| Compound | Space group | System | Theory | Result |
|---|---|---|---|---|
| orthorhombic CdZn3SeTe3 | Amm2 | - | DFT (PBEsol) | lowest zone-centre optic mode frequency (negative when imaginary) 36.50 cm^-1 |
| Na2YKI5Br | P1 | - | HSE06 hybrid DFT | lowest zone-centre optic mode frequency (negative when imaginary) 32.78 cm^-1 |
| orthorhombic CsHO | Cmc21 | biaxially strained by -3% in the (001) plane | r²SCAN+D3(BJ) | lowest zone-centre optic mode frequency (negative when imaginary) 64.23 cm^-1; mean clamped-ion dielectric constant 2.858; zero-frequency electronic refractive index (directional average) 1.690 |
| monoclinic Zn5S3Te2 | C2 | - | Stillinger-Weber (force field) | lowest zone-centre optic mode frequency (negative when imaginary) 105.0 cm^-1 |
| cubic FrCsPb2F6 | Fm-3m | biaxially strained by -1.6% in the (111) plane | HSE06 hybrid DFT | lowest zone-centre optic mode frequency (negative when imaginary) -67.27 cm^-1 |
| tetragonal SrMgZn5 | I-4m2 | - | PET-MAD-S 1.6 (machine-learned potential) | lowest zone-centre optic mode frequency (negative when imaginary) 74.51 cm^-1 |
| tetragonal zinc germanium diphosphide | P-4m2 | biaxially strained by +1% in the (001) plane | DFT (PBEsol) | lowest zone-centre optic mode frequency (negative when imaginary) 90.93 cm^-1 |
| triclinic SiAsS | P-1 | uniaxially strained by +1.2% along [100] | HSE06+D3 | lowest zone-centre optic mode frequency (negative when imaginary) 112.9 cm^-1 |
| cubic spinel cadmium indium oxide | - | +1% [001] uniaxial strain, lateral dimensions fixed | HSE06 hybrid DFT | lowest zone-centre optic mode frequency (negative when imaginary) 90.21 cm^-1 |
| rhombohedral PbSi3Ge4 | R3m | -2.25% biaxial (0001) strain at constant perpendicular cell length | DFT (PBEsol) | lowest zone-centre optic mode frequency (negative when imaginary) 25.85 cm^-1 |
| tetragonal AuIn3As2Te2 | P-4m2 | 4 GPa | PET-OMat-S (machine-learned potential) | lowest zone-centre optic mode frequency (negative when imaginary) 12.18 cm^-1 |
| monoclinic manganese(II) metavanadate | - | - | r2SCAN meta-GGA | lowest zone-centre optic mode frequency (negative when imaginary) 124.2 cm^-1 |
| cubic CdHf3N4 | Pm-3m | - | DFT-LDA | lowest zone-centre optic mode frequency (negative when imaginary) 107.2 cm^-1 |
| cubic MgZr3C | Pm-3m | - | PET-MAD-S 1.6 (machine-learned potential) | lowest zone-centre optic mode frequency (negative when imaginary) 183.3 cm^-1 |
| Mo3S3Se2Te | P3m1 | +1.6% uniaxial strain along [1-100] | rVV10 | lowest zone-centre optic mode frequency (negative when imaginary) 19.73 cm^-1 |
| Sc2ZnAl3 | R-3m | +1.5% biaxial strain in the (0001) plane | PET-OMat-S (machine-learned potential) | lowest zone-centre optic mode frequency (negative when imaginary) 104.4 cm^-1 |